{"compound": "CuInSn2O6", "space_group": "R3", "method": "MACE-MPA-0 (machine-learned potential)", "ΔE_f [eV/atom]": -1.5}
{"compound": "Al2TeSe", "space_group": "Cm", "method": "PBE+D3(BJ)", "ΔE_f [eV/atom]": -0.4}
{"compound": "monoclinic HfMoO5", "space_group": "Pm", "system": "+1.5% (001) biaxial strain", "method": "PBE", "harmonic mean of the directional hole effective masses [mₑ]": 2.179, "strain energy per atom [meV atom⁻¹]": 4.389, "average in-plane stress (tensile positive) [GPa]": 3.328}
{"compound": "Hf5AlSiC3", "space_group": "R3m", "method": "r²SCAN", "density of states within about 0.2 eV of the Fermi energy [states/eV per atom]": 0.304}
{"compound": "triclinic Ta2W2Se7Te", "space_group": "P1", "method": "PBE+D3(BJ)", "remark": "doubtful: it relaxed to a cell whose proportions differ from the given one's by over 8%", "calculated bandgap [eV]": 0.0}
{"compound": "monoclinic VTaNbC3", "space_group": "C2/m", "system": "C2/m configuration, 56% heteroatomic pairs", "method": "r²SCAN", "mean atomic volume [Å^3/atom]": 10}
{"compound": "InGa4AlN6", "space_group": "Cm", "system": "+1% biaxial strain in the (010) plane", "method": "PBEsol", "lattice parameter a [Å]": 12.02, "lattice parameter b [Å]": 3.200, "cell length c [Å]": 7.765, "D_calc [g/cm³]": 5.819, "nearest-neighbor distance averaged over all atoms [Å]": 1.950, "shortest bond length from Ga to its first coordination sphere [Å]": 1.931}
{"compound": "cubic NbCo2Ge", "space_group": "Fm-3m", "system": "P = 8 GPa", "method": "LDA", "net spin moment [Bohr magnetons per atom]": 0.3}
{"compound": "hexagonal WMoS2Se2", "space_group": "P-6m2", "system": "-2% strain applied along the [1-100] axis", "method": "GFN1-xTB (tight binding)", "strain energy per atom [meV atom⁻¹]": 3.830, "stress along the uniaxial loading direction (positive for tension) [GPa]": -3.422}
{"compound": "orthorhombic Hf2TiCr2Ge3", "space_group": "Cmcm", "method": "PBE", "mean atomic volume [Å^3/atom]": 17}
{"compound": "Ni3Al4", "space_group": "Cm", "method": "PBEsol", "D_calc [g/cm³]": 5.231, "nearest-neighbor distance averaged over all atoms [Å]": 2.416, "lattice parameter a [Å]": 8.710, "lattice parameter b [Å]": 2.777, "cell length c [Å]": 7.455, "conventional-cell β [degrees]": 90.61}
{"compound": "monoclinic V2NbCN2", "space_group": "Pm", "method": "rVV10", "mean atomic volume [Å^3/atom]": 11}